Simulation summary

gaseous Pt(OH)(acac), name: (acetylacetonato)(hydroxo)platinum by G0W0@ωB97X-D3(BJ)//ωB97X-D3(BJ) (remark: not checked against measurements) => IE of occupied level 25, numbered from the top with degenerate levels merged 29.1 eV, IE of occupied level 26, numbered from the top with degenerate levels merged 32.3 eV
gaseous HfCl3(hmds), name: (bis(trimethylsilyl)amido)trichlorohafnium by G0W0@ωB97X-D3(BJ)//ωB97X-D3(BJ) (remark: not checked against measurements) => IE of occupied level 25, numbered from the top with degenerate levels merged 25.0 eV